DFT results

Compound  Case  Functional  Remark  Onset of the O K-edge absorption (where the cross-section reaches 0.25 Mb) [eV]  Centroid of the O K-edge absorption (over 528 to 548 eV) [eV]  Peak energy of the O K-edge absorption (1st of 3 peaks) [eV]  Peak energy of the O K-edge absorption (2nd of 3 peaks) [eV]  Peak energy of the O K-edge absorption (3rd of 3 peaks) [eV]
amorphous In-Ga-Zn oxide (In:Ga:Zn = 4:2:3)  O atom (neighbours In at 2.11 Å (which has 5 O), In at 2.11 Å (5 O), In at 2.12 Å (5 O); 2.59 Å from the defect) at an O vacancy (charge +2; the missing O was bonded to 4 In; nearest metals In at 2.3 Å, In at 2.5 Å, In at 2.6 Å, Zn at 3.2 Å and In at 3.4 Å), 1 eV broadening, energy scale calibrated to ZnO's measured peak  LAK with a full core hole on r²SCAN geometries  such values missed their lab check; a learned potential made the glass  531.11  538.12  532.3  537.5  539.7